Simulation summary

the F dopant at the O site of amorphous Ga-Zn-O with cation ratio Ga:Zn = 5:1 (on a threefold-coordinated O site with Ga (1.81, 1.92 Å) and Zn (2.02 Å) neighbors in the pristine host) was studied in HISS (remark: a learned potential made the glass; not checked against measurements; one site in one model; the ion has left its site, so it's more like an interstitial near a neutral vacancy), where its transition level below conduction band (+1/-1) equals -0.21 eV.
the Cl dopant at the O site of amorphous Ga-Zn-O with cation ratio Ga:Zn = 2:1 (on a threefold-coordinated O site with Ga (1.83, 1.84 Å) and Zn (2.02 Å) neighbors in the pristine host) was studied in DD-PBE0 (remark: a learned potential made the glass; not checked against measurements; one site in one model; one of its charges may have a lower form; includes a lasting rearrangement of the glass), where its transition level below conduction band (+1/-1) equals 0.40 eV.
Within DD-PBE0, chlorine substituting for oxygen in amorphous InGaZnO4 with a low density of 5.53 g/cm³ (O site with Zn–O bonds of 2.07 and 2.17 Å and In–O bonds of 2.09 and 2.15 Å before substitution) (remark: a learned potential made the glass; not checked against measurements; one site in one model; one of its charges may have a lower form; includes a lasting rearrangement of the glass) is found to have a transition level below conduction band (+1/-1) of -0.03 eV.
Within DD-PBE0, interstitial H in amorphous In2O3 (in cells of 150 atoms) (150-atom sample no. 2) (remark: a learned potential made the glass; not checked against measurements) is found to have a transition level below conduction band (+1/-1, between each charge's most stable site, counting only the hydride at -1) of -1.24 eV and a transition level below conduction band (+1/-1, between each charge's most stable site) of -1.12 eV.